DFT results

trigonal Cu2Ge2HI3 in #156 by HSE06+D3 → magnetization M 0.00 μB per atom
tetragonal Pd2SiSe4 in #141 by r²SCAN+rVV10 → magnetization M 0.00 μB per atom
rhombohedral NdScTe2 in #166 by r2SCAN (remark: 4f moments left out) → magnetization M 0.00 μB per atom
rhombohedral NaMgPdAgSb2 in #160 by r²SCAN+rVV10 → magnetization M 0.00 μB per atom
monoclinic SnMo2O6 in #14 by r²SCAN+U → magnetization M 0.44 μB per atom
L12 Ni3Cu by r2SCAN → magnetization M 0.43 μB per atom
trigonal BiAlTeO6 in #163 by r2SCAN → magnetization M 0.00 μB per atom
KUS3 in Cmcm by r2SCAN → magnetization M 0.00 μB per atom